Computed values

According to r²SCAN with semicore states, an O atom (bonded to 3 In and 1 Zn at 2.10 to 2.29 Å) in amorphous InGaZnO4 of low density (5.24 g/cm³) (defect-free, quenched sample 3) (remark: such values missed their lab check; a learned potential made the glass) has a quadrupole coupling C_Q of ¹⁷O of 1.13 MHz.